PF3 on N-precovered Rh(111) (6.0 N/nm²), 1.01 nm² cell by r2SCAN+rVV10//rev-vdW-DF2 (remark: the same calculation in rev-vdW-DF2 missed its lab check on clean surfaces; the layer rearranges into a lower form than its reference; the slab's lower magnetic state isn't used) -> adsorption energy (negative if bound) -2.16 eV, change in adsorption energy from the clean surface (positive if weaker) 0.11 eV
aqueous cleavage of the Sn-O bond of Sn(OH)3-OZn(OH)(H2O)2 (a cluster model of an oxide of In, Ga, Zn or Sn, such as IGZO or ITO) by F⁻, 3 further explicit waters, etchant at 1 mol/L, a path on which the metal first binds the new group by r2SCAN-D4/SMD//B3LYP-D4 (remark: this method missed its lab check; includes the metal's uptake of water; the metal may hold too few waters; forms with a further bridge, which can be much lower, were left out) -> Gibbs energy of the reactant complex relative to the separated reactants (25 °C) -94.1 kJ/mol, Gibbs energy of the first transition state relative to the separated reactants (Sn-F forms, 25 °C) -55.0 kJ/mol, Gibbs energy of the intermediate relative to the separated reactants (with the bond whole and a new group other than water on the metal, 25 °C) -109.7 kJ/mol, Gibbs energy of the second transition state relative to the separated reactants (Sn-O breaks, 25 °C) -53.8 kJ/mol, Gibbs energy of the product complex relative to the separated reactants (25 °C) -96.2 kJ/mol
a-Si3N4 with an areal density of 4.3 per nm² for NH2 and 4.3 per nm² for NH, reaction [C5H7O2]* + Ru(dmbd)(CO)3 → [C5H7O2]Ru(dmbd)(CO)2* + CO (Ru(dmbd)(CO)3 = tricarbonyl(2,3-dimethylbutadiene)ruthenium) at a full inhibitor layer of acetylacetone (enol) (bound by Hacac + NH2* → C5H7O2* + NH3; 3.4 per nm²), less one molecule per cell,, 1.16 nm² cell by optB88-vdW//r2SCAN+rVV10 (remark: not checked against measurements; an unconfirmed saddle; its edge-sharing tetrahedra may be unusually reactive; one patch of a glass that a learned potential made; the slab has a lower form) -> transition-state energy (relative to the separated reactants) 0.89 eV, activation barrier (from the adsorbed state) 1.97 eV
a-SiO2 (4.1 OH/nm²), reaction [C2H2N3]* + Mo(CO)6 → [C2H2N3]Mo(CO)5* + CO at a full inhibitor layer of 1,2,4-triazole (bound by triazole + OH* → C2H2N3* + H2O; 3.4 per nm²), less one molecule per cell,, 1.45 nm² cell by HSE06-D3(BJ)//r2SCAN+rVV10 (remark: not checked against measurements; from a constrained structure, not a true saddle; one patch of a glass that a learned potential made; the slab has a lower form) -> transition-state energy (relative to the separated reactants) 0.74 eV, activation barrier (from the adsorbed state) 1.47 eV
LaIr5 in P6/mmm, r2SCAN structure by r2SCAN + SOC -> mean Fermi velocity 3.18 ×10⁵ m/s
amorphous In-Ga-Zn oxide (In:Ga:Zn = 2:1:2), Zn atom (bonded to 5 O at 1.93 to 2.29 Å), defect-free, quenched sample 4 by DFT (r2SCAN) (remark: such values missed their lab check; a learned potential made the glass) -> quadrupole coupling C_Q of ⁶⁷Zn 20.1 MHz, field-gradient asymmetry η 0.74
bare Mo(110), reaction Mo(PhEt)2 → C16H19Mo* + H* (by C-H scission; Mo(PhEt)2 = bis(ethylbenzene)molybdenum) at a full inhibitor layer of ethanol (bound by EtOH → C2H5O* + ½ H2; 5.9 per nm²), 1.54 nm² cell, gas at 10 Pa by transition-state theory on optB88-vdW//r2SCAN+rVV10 (remark: not checked against measurements; an unconfirmed saddle; assumes that the H is carried off; with estimated vibrations) -> log10 of the net rate per site in s⁻¹, ignoring competing reactions (150 °C) -7.5, log10 of the net rate per site in s⁻¹, ignoring competing reactions (250 °C) -6.5, log10 of the net rate per site in s⁻¹, ignoring competing reactions (350 °C) -5.8
AlN (aluminum nitride) by DFT (PBEsol) -> distance from N to Al (the 3 nearest Al) 1.89 Å, stretching force constant between N and Al (the 3 nearest Al) 8.8 eV/Å², distance from N to Al (the 4th nearest Al) 1.90 Å, stretching force constant between N and Al (the 4th nearest Al) 7.9 eV/Å²